{"formula": "Sn2PtS3Se3", "sg": "Cm", "xc": "rVV10", "ΔH_f [eV atom⁻¹]": -0.40}
{"formula": "intermetallic NiPt", "sg": "R-3m, No. 166", "case": "+1.5% biaxial strain in the (10-10) plane", "xc": "r2SCAN", "remark": "without LO-TO splitting", "highest phonon wavenumber at q = 0 (without LO–TO splitting) [cm^-1]": 214}